gas-phase dissociative electron attachment e⁻ + InMe2(dmp) → InMe(dmp) + CH3⁻, dmp: 3-dimethylaminopropyl; ωB97M-V//ωB97X-D3(BJ) (remark: not checked against measurements); thermochemical threshold energy at 0 K: 2.80 eV
one iridium atom incorporated on the scandium sublattice of Al3Sc at 4.9 Å below the Al/Sc-terminated (111) face; rev-vdW-DF2 (remark: this method missed its lab check on pure metals); substitution energy (Ir taken from solid Ir, Sc returned to solid Sc): 1.39 eV
oxygen-deficient ferroelectric o-phase HfO2 (Pca2_1), uncompensated, O-site vacancy fraction 1.56%, Hf32O63 supercell, -2% biaxial strain in the (001) film plane; PBEsol (remark: not checked against measurements); mean static permittivity (at fixed strain): 20.9; static permittivity normal to the film (at fixed strain): 21.4; mean optical permittivity: 5.34; static permittivity along the long axis a (at fixed strain): 18.7; static permittivity along b (at fixed strain): 22.5; static permittivity along the polar axis c (at fixed strain): 21.4
gas-phase reaction cyclo[C(CH2CH3)(SiI3)CHCHCHCH] → cyclo[C(CHCH3)CHCHCHCH] + SiHI3; r2SCAN+rVV10//PBE0-D3(BJ) (remark: the same calculation in ωB97M-V missed its lab check on main-group barriers); activation enthalpy at 298 K (one step): 266.9 kJ/mol
the gas-phase oxidative addition RhCl(PF3)2 + CH3CH2I → Rh(C2H5)ClI(PF3)2; transition-state theory with Eckart tunneling on PW6B95-D3(BJ)//ωB97X-D3(BJ) (remark: the same calculation in ωB97M-V missed its lab check on rates; may be far slower at low pressure; backside and radical paths weren't searched); log10 of the rate constant in cm³ molecule⁻¹ s⁻¹ (100 °C, high-pressure limit): -15.1; log10 of the rate constant in cm³ molecule⁻¹ s⁻¹ (200 °C, high-pressure limit): -15.2; log10 of the rate constant in cm³ molecule⁻¹ s⁻¹ (300 °C, high-pressure limit): -15.2; log10 of the rate constant in cm³ molecule⁻¹ s⁻¹ (400 °C, high-pressure limit): -15.2
InGaZnO4 (R3m) containing 3.1×10²¹ cm⁻³ of Ge_Zn defects (25% of Zn sites), gallium and zinc occupying different crystal layers, neutral dopant superlattice, r2SCAN cell parameters of the undoped host, SOC excluded; LAK on r2SCAN geometries (remark: the same calculation in HSE06 missed its lab check); rise of the absorption edge (undoped host with as many electrons in rigid bands): 2.670 eV; optical effective mass (undoped host with as many electrons in rigid bands): 0.780 m_e; unscreened plasma energy (undoped host with as many electrons in rigid bands): 3.29 eV
bare TiN(100), reaction W(CO)6 → W(CO)5* + CO* at a full inhibitor layer of butanethiol (bound by BuSH → C4H9S* + ½ H2; 5.6 per nm²), 1.78 nm² cell, gas at 10 Pa; transition-state theory on optB88-vdW//r2SCAN+rVV10 (remark: not checked against measurements; from a constrained structure, not a true saddle; its electronic state is in doubt; the final products' energy is unknown; the inhibitors move aside, over an unknown barrier; the reference layer relaxed to a lower form; with estimated vibrations); log10 of the net rate per site in s⁻¹, ignoring competing reactions (150 °C): -64.1; log10 of the net rate per site in s⁻¹, ignoring competing reactions (250 °C): -52.2; log10 of the net rate per site in s⁻¹, ignoring competing reactions (350 °C): -44.1
monoclinic hafnium dioxide, Al substituting for Hf adjacent to a F interstitial, charge -1, spin 1/2, about C1 symmetry, nucleus: Al with 5 O at 1.83 to 2.13 Å, part of the defect, 3.58 Å from the atom with the most spin; HSE06 (remark: this charge is never the stable one; the isotropic part lacks core polarization); principal ²⁷Al hyperfine value (smallest in size): 0.47 MHz; principal ²⁷Al hyperfine value (middle in size): -0.47 MHz; principal ²⁷Al hyperfine value (largest in size): -0.51 MHz
nitrogen substituting for oxygen in amorphous indium gallium oxide with In:Ga = 2:1, O site originally coordinated by two Ga at 1.86 and 1.94 Å and one In at 2.26 Å; HSE06 (remark: a learned potential made the glass; not checked against measurements, and a related check on crystals missed; a single hole may be bound too weakly; one site in one model); effective correlation energy U: -0.83 eV
Co (space group P63/mmc), under a constant hydrostatic pressure of 4 GPa, in tension along [2-1-10], other stresses relaxed, stress and strain counted from the hydrostatic state; PBEsol; transverse strain (perpendicular to the load and to [0001], at 10% tensile strain): -4.6 %
cubic elemental silicon (space group Fd-3m, cubic), [110] compression with full transverse and shear relaxation; r²SCAN (remark: on a k-mesh that may miss the band edges); calculated band gap (at 0% compressive strain): 0.80 eV; calculated band gap (at 0.8% compressive strain): 0.71 eV; calculated band gap (at 2% compressive strain): 0.57 eV; calculated band gap (at 4% compressive strain): 0.31 eV; calculated band gap (at 6% compressive strain): 0.00 eV; calculated band gap (at 8% compressive strain): 0.00 eV
isolated neutral Te–Pb atom pair, lowest state found, φ defined by V(r) = (Z_1Z_2e²/4πε_0r)φ(r); scalar-relativistic r2SCAN (remark: not checked against measurements); screening function (0.9 Å apart): 0.00865; screening function (1 Å apart): 0.00610; screening function (1.1 Å apart): 0.00429
hexagonal lanthanum(III) oxide (space group P-3m1, trigonal), Sn substituting for La adjacent to a La vacancy, in the lowest-lying minimum on its diffusion path; PBEsol (remark: a rival form or path lies close; depends on the cell's size; not checked against measurements); lowest principal value of the elastic dipole (positive if it expands the crystal) (charge -2, Fermi level at the valence band top): -6.3 eV; middle principal value of the elastic dipole (positive if it expands the crystal) (charge -2, Fermi level at the valence band top): 1.8 eV; highest principal value of the elastic dipole (positive if it expands the crystal) (charge -2, Fermi level at the valence band top): 3.2 eV
orthorhombic ZrOsSi (space group Pnma, orthorhombic), geometry optimized at the r²SCAN level, axis convention b < a < c; r2SCAN + SOC (remark: it has a gap, or nearly one, in some functional, so may be no metal); product ρλ of resistivity and mean free path (constant mean free path, along a): 158 ×10⁻¹⁶ Ω m²; product ρλ of resistivity and mean free path (constant mean free path, along b): 171 ×10⁻¹⁶ Ω m²; product ρλ of resistivity and mean free path (constant mean free path, along c): 126 ×10⁻¹⁶ Ω m²; product ρλ of resistivity and mean free path (constant mean free path, from the conductivity's mean over directions): 149 ×10⁻¹⁶ Ω m²
Al-site Mg at the symmetric tilt grain boundary with (101) boundary plane and [010] tilt axis in θ-CuAl2, Γ = 1/0.92 atoms/nm²; r²SCAN (remark: not checked against measurements; a lower structure of the clean boundary exists); segregation energy from a substitutional site in bulk CuAl2 (negative if bound) (most stable site): -0.29 eV
H/Ge(001)-(2×1), H-covered everywhere but the reaction site, reaction SnH3* → SnH* + H2(g) (elimination from an adsorbed fragment; the group's H leaves with one of its own H atoms) at the two atoms of one dimer (Ge-SnH3 and Ge-H), 2.56 nm² simulation cell; transition-state theory on ωB97M-V//r2SCAN+rVV10 (remark: not checked against measurements; a higher saddle may lie on the way; a lower path may exist; the surface rearranged as it relaxed); log10 of the rate constant of crossing the barrier in s⁻¹ (300 °C): -0.6; log10 of the rate constant of crossing the barrier in s⁻¹ (400 °C): 1.4; log10 of the rate constant of crossing the barrier in s⁻¹ (500 °C): 2.9
Si-terminated TaSi2(10-12) with an adlayer of NO, periodic surface cell of 1.53 square nanometres; rev-vdW-DF2 (remark: the surface itself rearranges); work function (7.9 per nm²): 6.02 eV; mean Bader charge per adsorbate (7.9 per nm²): -1.86 e
Ru(0001)-(2×2) with 0.25 ML of O in hcp sites, surface Ru atom (bonded to 9 Ru, and to F of the adsorbate; 1.2 Å below the adsorbate-free surface's top heavy atom) beside intact adsorbed TaF5, θ = 0.99 nm⁻²; r2SCAN on r2SCAN+rVV10 geometries; Bader charge of Ru (ground state): 0.17 e; Bader charge of Ru (with the core hole, counting its charge): -0.13 e
gaseous LaOBr, name: bromooxolanthanum; ωB97X-D3(BJ); Hirshfeld charge on the La atom: 0.97 e; Hirshfeld charge on the O atom: -0.60 e; Hirshfeld charge on the Br atom: -0.37 e
atomic H adlayer on the Sc/Si-terminated ScSi(010) surface (c < a < b), periodic surface cell of 1.16 square nanometres; RPBE//rev-vdW-DF2 (remark: not checked against measurements); mean formation energy per adsorbate (13.8 per nm², against H2(g)): 0.03 eV; mean formation energy per adsorbate (16.3 per nm², against H2(g)): 0.12 eV; mean formation energy per adsorbate (20.6 per nm², against H2(g)): 0.22 eV
amorphous 1:1:2 indium-gallium-zinc oxide, O atom (bonded to 1 Ga and 3 Zn; 2.60 Å from the defect) at interstitial H (charge +1; as a hydroxyl; nearest metals Ga at 2.3 Å, Zn at 2.4 Å, Zn at 2.5 Å, Zn at 2.6 Å and In at 3.1 Å); LAK on r2SCAN geometries (remark: such values missed their lab check; a learned potential made the glass); quadrupole coupling C_Q of ¹⁷O: -0.89 MHz
gas-phase LaOF fragmenting into LaO and atomic fluorine; r2SCAN-D4//ωB97X-D3(BJ) (remark: not checked against measurements); bond dissociation energy at 0 K: 6.20 eV
monoclinic (P21/c) ZrO2 where Al occupies 6.25% of the cation sites and F occupies 3.12% of the anion sites, 0 GPa, Zr30Al2O62F2 quasirandom supercell, single configuration; r2SCAN+rVV10 (remark: not checked against measurements); shortest edge of the pseudocubic cell: 5.126 Å; middle edge of the pseudocubic cell: 5.165 Å; longest edge of the pseudocubic cell: 5.329 Å
pristine RuAl (110) facet, O atom (bonded to C, and to Al and Ru of the surface) of intact adsorbed CF3COOH, θ = 1.00 nm⁻²; RPBE ΔSCF on r2SCAN+rVV10 geometries (remark: its lab check passed, but had no case like this); core-level O 1s binding energy (from the Fermi level, calibrated to one measured line): 531.38 eV